PBEsol predicts that the band of the O-H stretch of OH bonded to Ga (one mode per cell) at the reacting site after the step O-HfCl3* + H2O → O-HfCl2(OH)* + HCl (earlier: HfCl4 binds at O-H and loses Cl as HCl) on amorphous InGaZnO<sub>4</sub> with 6.9 OH/nm² (A<sub>cell</sub> = 1.2 nm²) (remark: not checked against measurements; one small patch, and a learned potential made the glass; other bonds also changed, which the equation doesn't show; the product may have lower forms; rough, from few k-points) has a per-cell infrared absorption intensity summed over x and y in the surface plane of 31 km/mol.
HSE06 ΔSCF on r2SCAN+rVV10 geometries gives a surface O atom (bonded to H and 2 La; accepting an H bond from O; 0.2 Å above the adsorbate-free surface's top heavy atom) beside intact adsorbed MeOH on hydroxylated hexagonal La<sub>2</sub>O<sub>3</sub>(0001) with a surface OH concentration of 10.0 × 10¹⁴ cm⁻² (adsorbed at a surface density of 0.83 × 10¹⁴ per cm²) (remark: its lab check passed, but had no case like this; one of several forms of this termination; the surface is metastable, as it has a lower form; the substrate's O line converged slowly; a bond of the surface opens; a little less sure, as it converged slowly) an O 1s chemical shift referenced to the substrate's own O 1s line of 2.85 eV.
r2SCAN gives interstitial N in RuO<sub>2</sub> [P4<sub>2</sub>/mnm, no. 136] (host O forced off its site and replaced there by N, exposed to 1 bar NH<sub>3</sub> + 1 bar H<sub>2</sub>, compound formation suppressed) (remark: not checked against measurements; run without spin, though r2SCAN would give the crystal moments) a log₁₀ c<sub>eq</sub> (dissolved N atoms per host atom, T = 100 °C) of -60.7, a log₁₀ c<sub>eq</sub> (dissolved N atoms per host atom, T = 400 °C) of -32.9 and a log₁₀ c<sub>eq</sub> (dissolved N atoms per host atom, T = 800 °C) of -19.8.
r2SCAN+rVV10 gives CoCp2 adsorbed on bare InP(110) (adsorbed as the whole molecule, 0.68 per square nanometre) a Bader net charge on the adsorbed molecule or its fragments of 0.15 e, a vacuum level shift upon adsorption of -0.98 eV and an unsigned net spin moment of the adsorbate by Hirshfeld population analysis of 0.85 μ_B.
r2SCAN+rVV10 on rev-vdW-DF2 geometries predicts that an ordered monolayer of the thiol C7H8S (R-SH → RS* + ½ H2, R = benzyl) on bare Mo(110) (3.58 molecules per nm², 1 per cell) (remark: not checked against measurements) has a reaction energy per molecule relative to the uncoated surface and gas-phase molecules (negative = favorable) of -3.19 eV and a substrate work function before coating of 4.76 eV.
r2SCAN predicts that N on O's site next to Na on Zn's site in wurtzite ZnO [P63mc] (charge +2, C1 symmetry, atom: the defect's N, with 1 O, 2 Zn and 1 Na as neighbours) has a highest local vibrational mode (LVM) frequency with only this atom allowed to move of 1071 cm⁻¹, a second-highest vibrational wavenumber from the single-atom partial Hessian (all other atoms frozen) of 418 cm⁻¹ and an Einstein wavenumber along the softest principal axis (all other atoms fixed) of 177 cm⁻¹.
r2SCAN predicts that one S atom captured by the Au monovacancy in AuAl<sub>2</sub> [Fm-3m, no. 225] (remark: not checked against measurements; the lowest interstitial has a host atom off its site, which may take a high barrier to reach; in the undisturbed crystal it would dissolve less, bind to vacancies more strongly and perhaps move faster) has a base-10 logarithm of the number of vacancies per host atom needed to bind half of the sulfur atoms at 100 °C of -46.7, a base-10 logarithm of the number of vacancies per host atom needed to bind half of the sulfur atoms at 400 °C of -26.2 and a base-10 logarithm of the number of vacancies per host atom needed to bind half of the sulfur atoms at 800 °C of -16.7.
r2SCAN predicts that interstitial Au in MoP [P-6m2, no. 187] (remark: not checked against measurements; it pushes an atom of P off its site) has a dissolution energy of Au, referenced to bulk Au of 7.34 eV.
r2SCAN + Kubo-Greenwood on PBEsol geometries gives randomly distributed substitutional Ir on Ru sites in Ru [P6<sub>3</sub>/mmc, no. 194] (N<sub>defects</sub>/N<sub>sites</sub> = 25.0/100, static ions, directional average) (remark: the extrapolation to zero broadening is over 20% unsure; spin-orbit coupling, which is left out, would probably raise it) a residual resistivity ρ<sub>0</sub> of 3.8 μΩ cm and a ρ<sub>res</sub>/c (c = defect concentration) of 0.15 μΩ cm per % of sites.
PBE0-D3(BJ)//ωB97X-D3(BJ) gives the reaction NiCl<sub>2</sub> + HN(CH<sub>3</sub>)<sub>2</sub> → Ni(N(CH<sub>3</sub>)<sub>2</sub>)Cl + HCl in the gas phase (remark: the same calculation in ωB97M-V missed its lab check on activation energies; the saddle lies below the separated products) an enthalpy of activation at 298 K (triplet pathway, from separated reactants) of 37.2 kJ mol⁻¹.
LAK on r2SCAN geometries predicts that an In atom (bonded to 5 O; to 6 O without the defect; 3.66 Å from the defect) at an O vacancy with one H 2.8 Å away (charge -1; as H on metal; the missing O was bonded to 2 In and 1 Zn; the metals nearest to the vacant site are In at 1.8 Å, Zn at 1.9 Å, In at 2.5 Å, Zn at 2.7 Å and In at 3.6 Å) in indium zinc oxide (amorphous, 5 In per 1 Zn) (remark: such values missed their lab check, which had only other elements; a learned potential made the glass; it may ionize in a larger cell; metals trap two of the electrons, and in HSE06 such forms are almost never as stable as charge +1) has a quadrupole coupling constant C_Q of ¹¹⁵In of 294 MHz.
PBE0-D3(BJ)//ωB97X-D3(BJ) predicts that the gas-phase dissociative ionization e⁻ + La(NH2)(OiPr)2 → La(NH2)(OiPr)⁺ + OiPr + 2 e⁻ (remark: not checked against measurements) has a reaction threshold energy from thermochemistry at 0 K of 9.30 eV.
r2SCAN predicts that Al diffusion along the coincidence interface of Cu(001) with TiN(001) (near-coincidence 13:9 cell, rotated through 33.7°, TiN layer under 1.5% and 1.5% in-plane strain) (remark: this method missed its lab check; an idealized interface) has an energy of the segregated solute minus that at its most stable site in bulk Cu of -0.21 eV.
r2SCAN gives an extra hydrogen atom in an interstitial position near the Al<sub>2</sub>O<sub>3</sub>/SiC(0001) boundary (4H polytype) (C-face (000-1) 4H-SiC/a-Al<sub>2</sub>O<sub>3</sub> interface 2, 4.6 Å on the Al<sub>2</sub>O<sub>3</sub> side, bonded to 1 O in the +1 state and to 1 O in the -1 state) (remark: one site in one model; includes a wider rearrangement of the stack; involves a charge that breaks a bond of the interface's own; the H stays a proton, with its electrons on the stack's own atoms; not converged with the cell's size; its depth differs with its charge; the same calculation in HSE06 missed its lab check) a thermodynamic charge-state transition energy (+1/-1) measured from the valence band top of 4H-SiC of 0.14 eV.
PBEsol gives magnesium and tungsten co-doped AlN, hexagonal BN-like polymorph with planarity enforced, 6.25% and 2.08% of cation sites respectively (fully relaxed, single Al<sub>44</sub>Mg<sub>3</sub>WN<sub>48</sub> SQS) (remark: not checked against measurements) an a lattice parameter of 3.322 Å and a c-axis lattice parameter of 4.164 Å.
DD-r2SCAN + one-dimensional multiphonon theory with HSE06 coupling predicts that substitutional F on the O site in Si<sub>2</sub>N<sub>2</sub>O [Cmc2<sub>1</sub>, no. 36] (spin magnetic moments of 1 and 0 μB in charge states 0 and -1, respectively, metastable in charge state 0) (remark: one charge is never the lowest (negative U); it has rearranged away from the named sites; one vibration describes it poorly; depends on where the coupling is taken; such values missed their lab check badly, and real capture can be far faster) has a direct multiphonon-emission cross section for conduction-band electron capture at room temperature, q = 0 of 1.5e-14 cm².
r2SCAN with semicore states gives an O atom (bonded to 2 Ga and 1 Zn at 1.84 to 2.00 Å) in gallium zinc oxide (amorphous, 2 Ga per 1 Zn) (non-defective cell, melt-quench realization 5) (remark: such values missed their lab check; a learned potential made the glass) a ¹⁷O quadrupole coupling C_Q (eQV_zz/h) of 5.28 MHz.
rev-vdW-DF2 predicts that the band of the bend of OH bonded to Ru and Si (mixed with the Si-O stretch of O bonded to Ru and Si; one mode per cell) at the reacting site after the step O-Ru(EtCp)* + N2H4 → O-Ru(NHNH2)* + EtCpH (earlier: Ru(EtCp)(dmpd) binds at O-H and loses dmpd as Hdmpd; dmpd = 2,4-dimethylpentadienyl) on α-cristobalite SiO2(101) with 4.9 single silanols per nm² (1.6 nm² cell) (remark: not checked against measurements; the product may have lower forms) has an absolute IR intensity A per cell (E-field perpendicular to the surface) of 44 km/mol.
HSE06 predicts that an O vacancy with added N near the interface of amorphous HfO2 on amorphous In3GaZn2O8 (0.0 Å into the amorphous HfO2 from interface 2) (remark: one site in one model; the glass itself may hold the carrier; a nearby site is lower; a lower state of another sort isn't counted; includes a wider rearrangement of the stack; this method missed its lab check) has an E(+5/+4) − E<sub>V</sub>, with E<sub>V</sub> of amorphous In<sub>3</sub>GaZn<sub>2</sub>O<sub>8</sub> of 0.61 eV.
HSE06 on r2SCAN geometries predicts that vacancy-mediated migration of Co in ZrC [Fm-3m, no. 225] (substituting for C, as a complex with a vacant C site) (remark: a hybrid on so coarse a k-mesh is unreliable in a metal) has a μ(Co) at the transition state of 1.48 μ_B.
RPBE on r2SCAN+rVV10 geometries predicts that a short-circuited TaN(111)/Hf<sub>0.5</sub>Zr<sub>0.5</sub>O<sub>2</sub>(001)/TaN(111) capacitor with a polar Pca2_1 film and Ta-terminated electrodes (8 cation planes thick, ordered alloy, rock-salt TaN strained to fit the film, abrupt single-domain model, polarization counted from cubic fluorite, with 1/2 O added and 1/2 H added for each outermost cation at its top interface, polarized away from the top interface) (remark: not checked against measurements; an electrode reconstructed; a band edge may be pinned at the Fermi level; an electrode reconstructed in the reference capacitor) has a Φ<sub>n</sub>(top interface) − Φ<sub>n</sub>(stoichiometric top interface) of -0.66 eV.
r2SCAN gives an In atom (neighbours O at 2.08, 2.08, 2.10, 2.18 and 2.34 Å; nearest metal Zn at 3.13 Å; 4.15 Å from the defect) at an O vacancy holding one H (charge 0; as H on metal; the missing O was bonded to 2 In and 2 Zn; nearest metals Zn at 1.8 Å, In at 2.1 Å, Zn at 2.5 Å, In at 2.5 Å and Zn at 3.7 Å) in amorphous indium gallium zinc oxide with an atomic ratio of In:Ga:Zn = 3:1:1 (remark: a learned potential made the glass; it may ionize in a larger cell; this form is never the stable one in HSE06) a local s spin magnetization inside the PAW sphere of 0.004 electrons, a p-projected spin density integrated over the atomic PAW sphere of 0.001 electrons and a l = 2 spin population in the atom's PAW augmentation sphere of 0.000 electrons.
r2SCAN ΔSCF predicts that substitutional Cl on the Se site adjacent to interstitial H in ZnSe (charge 0, atom: Zn with 1 H at 1.69 Å, 3 Se at 2.44 to 2.63 Å and 1 Cl at 2.94 Å, 1.7 Å from the defect) (remark: such values missed their lab check, which had only other elements) has a change in zinc 2p binding energy from its perfect-crystal value of -0.07 eV, a Zn 2p BE shift due to initial-state effects, relative to the perfect lattice of -0.12 eV and a final-state relaxation contribution to the Zn 2p BE shift from the perfect-lattice value of 0.05 eV.
r2SCAN gives C_O with added H near the a-HfO<sub>2</sub>/a-InGaZn<sub>4</sub>O<sub>7</sub> interface (0.2 Å deep in a-HfO<sub>2</sub>, measured from interface 1) (remark: one site in one model; its depth differs with its charge; not checked against measurements) a binding energy of H relative to a free H atom (positive if bound), charge state -1 before and after binding of 3.80 eV.